{"formula": "Rb4SiCl3", "sg": "I-43m", "xc": "r2SCAN meta-GGA", "shear modulus [GPa]": 7, "Young's modulus [GPa]": 17}